Simulation summary

RPBE ΔSCF on r2SCAN+rVV10 geometries gives a surface Rh atom (bonded to 9 Rh, and to I of the adsorbate; 0.1 Å above the adsorbate-free surface's top heavy atom; one of 7 alike) beside intact adsorbed TiI4 on Rh(111) (clean surface) (coverage 1.01 per nm²) (remark: its lab check passed, but had no case like this; partly dissociated, with a bond stretched by over 18%; at best metastable, as a reacted form is lower) a Rh 3d5/2 binding energy (referenced to the Fermi level, calibrated to one measured line) of 306.85 eV and an E<sub>B</sub>(Rh 3d5/2) − E<sub>B</sub>(substrate Rh 3d5/2) of -0.37 eV.